Computed values

formula  theory  remark  thermodynamic threshold energy at 0 K [eV]
loss of Cl⁻ from SbFCl2 on gas-phase electron attachment to leave neutral SbFCl  B2GP-PLYP-D3(BJ)//ωB97X-D3(BJ)  not checked against measurements  -0.07
dissociative (e,2e) ionization of gas-phase Ga(SiCl3)Cl2 to SiCl3⁺ and neutral GaCl2  r2SCAN-D4//ωB97X-D3(BJ)  not checked against measurements  10.62